lead fluoride PbF2 (Fm-3m, No. 225), (111) facet, film 13.6 angstroms in thickness by LDA -> calculated smallest direct gap 4.231 eV [measured: bulk PbF2 (CaF2 type, Fm-3m): band gap 5.0 eV (approximate)]
brannerite CdV2O6, (010) facet, film 7.1 angstroms in thickness by HSEsol -> calculated smallest direct gap 3.647 eV